Calculated properties

* HfB2, (10-11) surface slab, with a thickness of about 15 Å: N12 work function φ 4.03 eV
* Cd4SnS5 [I4/mmm, #139], neutral Cd monovacancy (site 1 of 2), supercell size: 50 atoms: BEEF-vdW DOS within ~0.4 eV of EF 0.118 states/eV per atom